Within DFT-r2SCAN, interstitial O near the interface of SiO2 on Si(110) (9.3 Å into the Si from interface 1, bonded to 2 Si at charge 0) (remark: one site in one model; shallow levels aren't counted) is found to have an equilibrium charge state for any Fermi level position in the Si gap of 0.00 e.